Computed values

compound & system & method & remark & result \\
\hline
S + Tc system (two neutral atoms in free space) & lowest state identified, spin-unrestricted SCF & scalar-relativistic ωB97M-V & unlike r2SCAN's & number of unpaired electrons (n$_α$ − n$_β$) at r = 0.4 Å 1; number of unpaired electrons (n$_α$ − n$_β$) at r = 0.45 Å 1; number of unpaired electrons (n$_α$ − n$_β$) at r = 1.6 Å 1 \\
an isolated pair of neutral Ge and Rb atoms & lowest electronic state found, spin-unrestricted & scalar-relativistic MP2 & unlike r2SCAN's & number of unpaired electrons (n$_α$ − n$_β$) at r = 0.5 Å 1; number of unpaired electrons (n$_α$ − n$_β$) at r = 0.7 Å 1 \\
Ti + Au system (two neutral atoms in free space) & lowest state identified, spin-unrestricted SCF & scalar-relativistic PBE0 & unlike r2SCAN's & number of unpaired electrons (n$_α$ − n$_β$) at r = 0.35 Å 1 \\
Ne + Na system (two neutral atoms in free space) & lowest state identified, spin-unrestricted SCF & scalar-relativistic CCSD(T) & unlike r2SCAN's & number of unpaired electrons (n$_α$ − n$_β$) at r = 0.1 Å 1; number of unpaired electrons (n$_α$ − n$_β$) at r = 0.45 Å 1; number of unpaired electrons (n$_α$ − n$_β$) at r = 0.5 Å 1 \\
Ca + Cr system (two neutral atoms in free space) & lowest state identified, spin-unrestricted SCF & scalar-relativistic r2SCAN & spin-contaminated, so the true ground state's may differ & number of unpaired electrons (n$_α$ − n$_β$) at r = 2 Å 4 \\
Mn + Ag system (two neutral atoms in free space) & lowest state identified, spin-unrestricted SCF & scalar-relativistic r2SCAN & - & number of unpaired electrons (n$_α$ − n$_β$) at r = 1.2 Å 2; number of unpaired electrons (n$_α$ − n$_β$) at r = 1.3 Å 4; number of unpaired electrons (n$_α$ − n$_β$) at r = 1.4 Å 4; number of unpaired electrons (n$_α$ − n$_β$) at r = 1.5 Å 6; number of unpaired electrons (n$_α$ − n$_β$) at r = 1.6 Å 6; number of unpaired electrons (n$_α$ − n$_β$) at r = 1.8 Å 6 \\
an isolated pair of neutral Cr and Cs atoms & lowest electronic state found, spin-unrestricted & scalar-relativistic r2SCAN & spin-contaminated, so the true ground state's may differ & number of unpaired electrons (n$_α$ − n$_β$) at r = 0.4 Å 3 \\
Ne + Ga system (two neutral atoms in free space) & lowest state identified, spin-unrestricted SCF & scalar-relativistic r2SCAN & - & number of unpaired electrons (n$_α$ − n$_β$) at r = 0.45 Å 1; number of unpaired electrons (n$_α$ − n$_β$) at r = 0.5 Å 3; number of unpaired electrons (n$_α$ − n$_β$) at r = 0.6 Å 3; number of unpaired electrons (n$_α$ − n$_β$) at r = 0.7 Å 3; number of unpaired electrons (n$_α$ − n$_β$) at r = 0.8 Å 1; number of unpaired electrons (n$_α$ − n$_β$) at r = 0.9 Å 1 \\
Co + Cu system (two neutral atoms in free space) & lowest state identified, spin-unrestricted SCF & scalar-relativistic MP2 & less sure, as one determinant describes the pair poorly; unlike r2SCAN's & number of unpaired electrons (n$_α$ − n$_β$) at r = 1 Å 4 \\
S + Ge system (two neutral atoms in free space) & lowest state identified, spin-unrestricted SCF & scalar-relativistic Hartree-Fock & unlike r2SCAN's & number of unpaired electrons (n$_α$ − n$_β$) at r = 0.3 Å 2 \\
Ge + Sn system (two neutral atoms in free space) & lowest state identified, spin-unrestricted SCF & scalar-relativistic r2SCAN & spin-contaminated, so the true ground state's may differ & number of unpaired electrons (n$_α$ − n$_β$) at r = 0.4 Å 0.00; number of unpaired electrons (n$_α$ − n$_β$) at r = 0.6 Å 0.00 \\
an isolated pair of neutral Mg and Nb atoms & lowest electronic state found, spin-unrestricted & scalar-relativistic Hartree-Fock & unlike r2SCAN's & number of unpaired electrons (n$_α$ − n$_β$) at r = 0.25 Å 3; number of unpaired electrons (n$_α$ − n$_β$) at r = 0.35 Å 3; number of unpaired electrons (n$_α$ − n$_β$) at r = 0.4 Å 3; number of unpaired electrons (n$_α$ − n$_β$) at r = 0.6 Å 3; number of unpaired electrons (n$_α$ − n$_β$) at r = 0.7 Å 3; number of unpaired electrons (n$_α$ − n$_β$) at r = 1 Å 5 \\
H + Ne system (two neutral atoms in free space) & lowest state identified, spin-unrestricted SCF & scalar-relativistic r2SCAN & - & number of unpaired electrons (n$_α$ − n$_β$) at r = 0.25 Å 1; number of unpaired electrons (n$_α$ − n$_β$) at r = 0.3 Å 1; number of unpaired electrons (n$_α$ − n$_β$) at r = 0.35 Å 1; number of unpaired electrons (n$_α$ − n$_β$) at r = 0.4 Å 1; number of unpaired electrons (n$_α$ − n$_β$) at r = 0.45 Å 1; number of unpaired electrons (n$_α$ − n$_β$) at r = 0.5 Å 1 \\
S + Rh system (two neutral atoms in free space) & lowest state identified, spin-unrestricted SCF & scalar-relativistic ωB97M-V & unlike r2SCAN's & number of unpaired electrons (n$_α$ − n$_β$) at r = 0.9 Å 1 \\
an isolated pair of neutral O and As atoms & lowest electronic state found, spin-unrestricted & scalar-relativistic r2SCAN & - & number of unpaired electrons (n$_α$ − n$_β$) at r = 1 Å 1; number of unpaired electrons (n$_α$ − n$_β$) at r = 1.1 Å 1; number of unpaired electrons (n$_α$ − n$_β$) at r = 1.2 Å 1; number of unpaired electrons (n$_α$ − n$_β$) at r = 1.3 Å 1; number of unpaired electrons (n$_α$ − n$_β$) at r = 1.4 Å 1 \\
Mo + Pd system (two neutral atoms in free space) & lowest state identified, spin-unrestricted SCF & scalar-relativistic r2SCAN & - & number of unpaired electrons (n$_α$ − n$_β$) at r = 0.9 Å 4; number of unpaired electrons (n$_α$ − n$_β$) at r = 1 Å 4; number of unpaired electrons (n$_α$ − n$_β$) at r = 1.1 Å 4; number of unpaired electrons (n$_α$ − n$_β$) at r = 1.2 Å 2; number of unpaired electrons (n$_α$ − n$_β$) at r = 1.3 Å 2; number of unpaired electrons (n$_α$ − n$_β$) at r = 1.4 Å 2 \\